Simulation summary

[r2SCAN] AlNbN2 in P63/mmc, neutral N vacancy, N-rich: formation energy = 4.74 eV
[r2SCAN+rVV10] SrBe4SnO7 in P63mc, neutral O vacancy, O-rich: formation energy = 5.86 eV
[r2SCAN] orthorhombic CaPtIn₂ in Cmcm, No. 63, neutral In vacancy, In-rich chemical potentials: formation energy = 1.80 eV
[PBEsol] triclinic Li₁₃Zn₁₁N₁₂ in P1, No. 1, neutral N vacancy, N-rich chemical potentials: formation energy = 0.54 eV